Within PBE0-D3(BJ)//ωB97X-D3(BJ), the gas-phase ion-pair formation e⁻ + MoCp2Br2 → MoCpBr2⁺ + Cp⁻ + e⁻ (remark: not checked against measurements) is found to have a thermochemical threshold energy at 0 K of 7.99 eV.

Within detailed balance with unit sticking on RPBE//rev-vdW-DF2, adsorbed CH$_{3}$CH(CH$_{3}$)NCCH$_{2}$ on Si-terminated NiSi$_{2}$(111) (remark: the same calculation in rev-vdW-DF2 missed its lab check on binding energies) is found to have a log10 of the desorption rate constant in s⁻¹ (200 °C) of 10.2, a log10 of the desorption rate constant in s⁻¹ (300 °C) of 11.8 and a log10 of the desorption rate constant in s⁻¹ (400 °C) of 12.9.

Within ωB97M-V//ωB97X-D3(BJ), gaseous RhMeCl2 (name: dichloro(methyl)rhodium) (remark: a ground state's spin is unsure) is found to have a change in the cation's energy on relaxing from the neutral's geometry of -0.20 eV and a change in the anion's energy on relaxing from the neutral's geometry of -0.17 eV.

Within LAK on r2SCAN geometries, an O atom (bonded to 3 In and 1 Ga; to 2 In and 1 Ga without the defect; 2.98 Å from the defect) at an O vacancy (charge 0; the missing O was bonded to 3 In and 1 Ga; nearest metals In at 2.0 Å, In at 2.1 Å, In at 2.3 Å, Ga at 2.6 Å and In at 3.5 Å) in amorphous 5:1:3 indium-gallium-zinc oxide (remark: such values missed their lab check; a learned potential made the glass; it may ionize in a larger cell) is found to have a quadrupole coupling C_Q of ¹⁷O of -2.85 MHz.

Within DFT (PBEsol), solute Re at the Mo(110)/bcc-Ta(110) CSL heterointerface (one solute per 0.63 nm² of interface, lattice-matched at 9:8 surface cells with a 19.5° twist, mismatch strain of 1.1% and 1.1% taken up by Ta) (remark: the same calculation in r2SCAN missed its lab check; an idealized interface, with no sites tried inside the Ta; an atom of the conductor has entered the other material) is found to have a Rice-Wang change in the work of separation per solute atom (negative if embrittling) (solute on the Ta fracture surface) of 0.40 eV.

Within harmonic transition-state theory on optB88-vdW//rev-vdW-DF2, the step in which adsorbed MoO(C$_{2}$H$_{5}$)Cl$_{2}$ and adsorbed H react to give adsorbed MoOCl$_{2}$ and adsorbed C$_{2}$H$_{6}$ on Mo(110) (remark: the same calculation in rev-vdW-DF2 missed its lab check on barriers; the saddle is only one stage's, and another may be higher; DFT didn't follow the whole path) is found to have a log10 of the forward rate constant in s⁻¹ (200 °C, per site at unit coverages) of -1.9, a log10 of the forward rate constant in s⁻¹ (300 °C, per site at unit coverages) of 0.7, a log10 of the forward rate constant in s⁻¹ (400 °C, per site at unit coverages) of 2.5 and a log10 of the backward rate constant in s⁻¹ (300 °C, per site at unit coverages) of 2.7.

one added water molecule (whole or as two hydroxyls) in amorphous Ga-Zn oxide (Ga:Zn = 1:2) (at a site beside a void where it rests at charge 0 as two hydroxyls, with O bonded to Ga at 1.92 Å, Zn at 2.13 Å, Zn at 2.16 Å, and O bonded to Ga at 1.86 Å, Zn at 2.16 Å) was studied in r2SCAN meta-GGA (remark: a learned potential made the glass; not checked against measurements, and a related check on crystals missed; one site in one model), where its energy as two hydroxyls less that as the whole molecule equals -0.15 eV.

An O atom (bonded to 3 In and 1 Zn; 2.37 Å from the defect) at an O vacancy holding one H (charge -1; as H on metal; the missing O was bonded to 3 In and 1 Zn; nearest metals In at 1.7 Å, In at 2.3 Å, In at 2.5 Å, In at 2.5 Å and Zn at 3.5 Å) in amorphous In-Zn-O with In:Zn = 1:1 was studied in r2SCAN meta-GGA (remark: not checked against measurements; a learned potential made the glass; it may ionize in a larger cell; metals trap two of the electrons, and in HSE06 such forms are almost never as stable as charge +1; without the cell's charged background, about 0.2 eV higher per unit of positive charge; with the core hole its sign may differ), where its initial-state O 1s binding-energy shift (relative to its element's mean in the defect-free film) equals -0.08 eV and its initial-state O 1s binding-energy shift (relative to the same atom without the defect) equals -0.01 eV.

The reaction AlMe3 → AlMe2* + Me* (AlMe3 = trimethylaluminium) at a full inhibitor layer of butanethiol (bound by BuSH → C4H9* + S* + ½ H2; 2.7 per nm²), less one molecule per cell, on clean (110) facet of W (simulation cell cross-section 1.48 nm²) was studied in r2SCAN+rVV10 (remark: not checked against measurements), where its reaction energy (from the separated reactants to the adsorbed products) equals -2.28 eV.

Within r2SCAN+rVV10, a near-interface O dangling-bond defect (O bonded to two Hf) with additional H in a-HfO$_{2}$/monolayer WSe$_{2}$ (a-HfO$_{2}$ side of interface 1, d = 1.6 Å) (remark: one site in one model; shallow levels aren't counted; a lower structure may be missing) is found to have a stable charge across the gap of monolayer WSe2 of 0.00 e.

Within r2SCAN-D4//ωB97X-D3(BJ), the gas-phase dissociative ionization e⁻ + TiCl3(NHtBu) → TiCl3⁺ + NHtBu + 2 e⁻ (remark: not checked against measurements) is found to have a thermochemical threshold energy at 0 K of 12.10 eV.

Within RPBE//rev-vdW-DF2, the elementary step WF$_{5}$* + * → WF$_{4}$* + F* on tetragonal WSi$_{2}$(112) with Si termination (remark: this method puts whole depositions too far uphill) is found to have a reaction energy (each species adsorbed separately) of -0.89 eV.